Computed values

[PBEsol on HSE06 geometries] monoclinic ZrO2 [P21/c], Cl on O's site next to F on O's site, charge -1, spin 1/2, on the O site with 3 Zr at a mean 2.09 Å and the O site with 3 Zr at a mean 2.09 Å, about C1 symmetry, nucleus: Zr with 7 O at 2.06 to 2.26 Å, 3.19 Å from the atom with the most spin (remark: hardly checked against measurements for such a metal; this charge is never the stable one; much of the isotropic part may be the PAW potential's error; the isotropic part is numerically unsure by about 3 MHz; the orbital term is left out, and may be large; the isotropic part lacks core polarization): isotropic ⁹¹Zr hyperfine coupling a = 18.2 MHz